Q: What does r2SCAN+rVV10 give for PtSeS (R-3m)?
A: The mean atomic volume is 20.4 Å³ per atom.

Task: estimate the r2SCAN with HSE06 band edges result for antisite Zn on the Cu sublattice in stannite SnZnCu2S4 (at the chemical potential limit most favorable to the defect).
Answer: formation energy with the Fermi level at midgap 0.39 eV